* LiZnIn$_3$Bi$_4$ (space group P-43m, No. 215), start: HSE06: G0W0 from HSE06 with spin-orbit coupling margin of the class by G0W0 1.51 eV, inversion energy by G0W0 (negative if inverted) -1.51 eV, lasting inversion energy by G0W0 -1.51 eV
* SrIrIn (space group P4/nmm, No. 129), start: r²SCAN: G0W0's levels and their symmetry (from r2SCAN, with HSE06's spin-orbit coupling) margin of the class by G0W0 0.32 eV, inversion energy by G0W0 (negative if inverted) 0.32 eV
* SnGe (space group C2/m, No. 12), start: HSE06: G0W0 from HSE06 with spin-orbit coupling margin of the class by G0W0 0.27 eV, inversion energy by G0W0 (negative if inverted) -0.27 eV, lasting inversion energy by G0W0 -0.27 eV
* BiSiTe$_3$ (space group R-3, No. 148), start: HSE06: G0W0 from HSE06 with spin-orbit coupling margin of the class by G0W0 0.68 eV, inversion energy by G0W0 (negative if inverted) 0.68 eV
* NaLiInGe (space group P-3m1), start: HSE06: G0W0 from HSE06 with spin-orbit coupling margin of the class by G0W0 0.40 eV, inversion energy by G0W0 (negative if inverted) -0.40 eV, lasting inversion energy by G0W0 -0.40 eV
* LiHgAs (space group Pnma), start: HSE06: G0W0 from HSE06 with spin-orbit coupling margin of the class by G0W0 0.53 eV, inversion energy by G0W0 (negative if inverted) -0.53 eV, lasting inversion energy by G0W0 -0.53 eV
* TlBiSe$_2$ (space group R-3m, No. 166), start: r²SCAN: G0W0's levels and their symmetry (from r2SCAN, with HSE06's spin-orbit coupling) margin of the class by G0W0 0.02 eV, inversion energy by G0W0 (negative if inverted) 0.02 eV
* Na$_2$InBi (space group Fm-3m, No. 225), start: HSE06: G0W0 from HSE06 with spin-orbit coupling margin of the class by G0W0 0.34 eV, inversion energy by G0W0 (negative if inverted) -0.34 eV
* ZnGaAsPo (space group R3m, No. 160), start: HSE06: G0W0 from HSE06 with spin-orbit coupling margin of the class by G0W0 0.49 eV
* Ga2Sb2S (space group P-6m2), start: HSE06: G0W0 from HSE06 with spin-orbit coupling margin of the class by G0W0 0.39 eV, inversion energy by G0W0 (negative if inverted) -0.42 eV, lasting inversion energy by G0W0 -0.39 eV
* BaCaAu$_2$As$_2$ (space group Pnnm, No. 58), start: HSE06: G0W0 from HSE06 with spin-orbit coupling margin of the class by G0W0 0.68 eV, inversion energy by G0W0 (negative if inverted) -0.68 eV, lasting inversion energy by G0W0 -0.68 eV
* ZnInSbPo (space group R3m, No. 160), start: HSE06: G0W0 from HSE06 with spin-orbit coupling margin of the class by G0W0 0.07 eV
* Sb$_2$Po$_2$Se (space group R-3m, No. 166), start: HSE06: G0W0 from HSE06 with spin-orbit coupling margin of the class by G0W0 0.58 eV, inversion energy by G0W0 (negative if inverted) -0.82 eV, lasting inversion energy by G0W0 -0.58 eV
* CdSnGe$_2$Te$_4$ (space group P4/mmm, No. 123), start: HSE06: G0W0 from HSE06 with spin-orbit coupling margin of the class by G0W0 0.01 eV, inversion energy by G0W0 (negative if inverted) -1.00 eV, lasting inversion energy by G0W0 0.00 eV
* Mg$_2$CdBi$_2$ (space group P2$_1$/m, No. 11), start: HSE06: G0W0 from HSE06 with spin-orbit coupling margin of the class by G0W0 0.40 eV, inversion energy by G0W0 (negative if inverted) -0.40 eV, lasting inversion energy by G0W0 -0.40 eV
* TlGeSe (space group R-3m, No. 166), start: HSE06: G0W0 from HSE06 with spin-orbit coupling margin of the class by G0W0 0.16 eV, inversion energy by G0W0 (negative if inverted) -0.16 eV, lasting inversion energy by G0W0 -0.16 eV
* SbAs (space group R-3m, No. 166), start: HSE06: G0W0 from HSE06 with spin-orbit coupling margin of the class by G0W0 0.80 eV, inversion energy by G0W0 (negative if inverted) -0.80 eV, lasting inversion energy by G0W0 -0.80 eV
* Sn$_2$Ge (space group C2/m, No. 12), start: HSE06: G0W0 from HSE06 with spin-orbit coupling margin of the class by G0W0 0.70 eV, inversion energy by G0W0 (negative if inverted) -0.70 eV, lasting inversion energy by G0W0 -0.70 eV
* TlAgCd$_6$O$_8$ (space group Fm-3m, No. 225), start: HSE06: G0W0 from HSE06 with spin-orbit coupling margin of the class by G0W0 0.38 eV, inversion energy by G0W0 (negative if inverted) -0.38 eV, lasting inversion energy by G0W0 -0.38 eV
* Ge$_2$Te (space group Cmcm, No. 63), start: HSE06: G0W0 from HSE06 with spin-orbit coupling margin of the class by G0W0 0.56 eV, inversion energy by G0W0 (negative if inverted) -0.56 eV, lasting inversion energy by G0W0 -0.56 eV
* Hg$_4$Po$_3$Te (space group P-43m, No. 215), start: HSE06: G0W0 from HSE06 with spin-orbit coupling margin of the class by G0W0 1.98 eV, inversion energy by G0W0 (negative if inverted) -1.98 eV, lasting inversion energy by G0W0 -1.98 eV
* HfRhAs (space group Pnma, No. 62), start: HSE06: G0W0 from HSE06 with spin-orbit coupling margin of the class by G0W0 0.35 eV, inversion energy by G0W0 (negative if inverted) -2.10 eV, lasting inversion energy by G0W0 -0.35 eV
* ZnGaBiSe (space group P3m1, No. 156), start: HSE06: G0W0 from HSE06 with spin-orbit coupling margin of the class by G0W0 0.51 eV
* LiTa$_3$N$_4$ (space group Pmma, No. 51), start: HSE06: G0W0 from HSE06 with spin-orbit coupling margin of the class by G0W0 0.46 eV, inversion energy by G0W0 (negative if inverted) -1.32 eV, lasting inversion energy by G0W0 -0.46 eV